Computed values

Task: estimate the PBEsol+DMFT result for TaMoTe4 (Amm2).
Answer: maximum PM-phase persistent d-shell moment 0.279 Bohr magnetons, maximum equal-time d-shell moment 1.817 Bohr magnetons and mass enhancement m*/m 1.138

Task: estimate the DFT-HSE06 result for VCu (Pm-3m, cubic).
Answer: formation enthalpy 0.4 eV/atom

Task: estimate the r²SCAN0 result for In2Ga2P3As (P3m1, trigonal).
Answer: theoretical band gap 1.8 eV

Q: What does DFT-r2SCAN give for MnPt9Au2 (P4/mmm, tetragonal) (-1.5% biaxial strain in the (100) plane) (remark: doubtful: the run may have ended in a false, metastable or unconverged electronic or spin state)?
A: The near-Fermi-level density of states (DOS, window half-width ≈ 0.4 eV) is 1.153 states/eV per atom, the spin polarization near the Fermi level is 3.95 % and the maximum spin magnetic moment on a single atom is 0.172 Bohr magnetons.

Q: What does PET-OMat-S (machine-learned potential) give for PbHg2S2Se (Cmc21, orthorhombic)?
A: The incompressibility is 39 GPa.

Q: What does DFT-HSE06 give for SrBr2 (P63/mmc, hexagonal)?
A: The theoretical lowest direct bandgap is 3.957 eV.

Q: What does Stillinger-Weber (force field) give for wurtzite ZnTe (P63mc, hexagonal) (+1.5% biaxial strain in the (11-20) plane)?
A: The strain-induced change in total energy is 3.200 meV/atom and the average in-plane stress (tensile positive) is 1.219 GPa.

Task: estimate the rSCAN result for TiAlO3 (R3m).
Answer: maximum spin magnetic moment on a single atom 0.915 Bohr magnetons and median energy of optical excitations 4.218 eV

Q: What does r²SCAN+D3(BJ) give for CaTiCl6 (R-3m, rhombohedral) (remark: doubtful: it relaxed to a cell whose proportions differ from the given one's by over 8%)?
A: The volume is 32 Å³/atom.

Task: estimate the DFT-r2SCAN result for TiNbCo2Cu (Cmmm, orthorhombic).
Answer: near-Fermi-level density of states (DOS, window half-width ≈ 0.4 eV) 0.791 states/eV per atom and total energy with respect to the Pmc21-ordered phase 5.284 meV/atom

Q: What does r²SCAN0 give for Ag6TeO6 (R-3, rhombohedral)?
A: The theoretical band gap is 2.1 eV.

Q: What does DFT-r2SCAN give for TiPtO4 (Immm)?
A: The theoretical band gap is 0.3 eV.